First-principles data

Bi2FeAlO6 in R3, Cd substituting for Bi (site 1 of 2), 1 in 8 by DFT (PBEsol) (remark: not the ground state) -> cell parameter a 5.440 angstrom, c lattice constant 13.40 angstrom, ⟨d_NN⟩ (dopant site, 6-fold coordination) 2.391 angstrom, per-atom volume change ΔV/V_0 -2.395 %
CaO₆RuSrZr in I4̄, tetragonal by DFT (PBE) -> electronic density of states near the Fermi level (within about 0.4 eV) 0.284 states/eV per atom, spin polarisation in the vicinity of the Fermi level -73.63 %, maximum local spin moment 1.414 μ_B
ordered Sn₀.₅Ge₀.₂₅Si₀.₂₅ in P4̄m2, tetragonal, neutral Si-on-Ge antisite, simulation box of 32 atoms by HSEsol -> theoretical widest band gap in the vicinity of the Fermi level 0.675 eV, theoretical HOMO-LUMO gap 0.675 eV
B₂GaPbY₆ in P4/mmm, tetragonal by DFT-LDA -> electronic density of states near the Fermi level (within about 0.4 eV) 0.588 states/eV per atom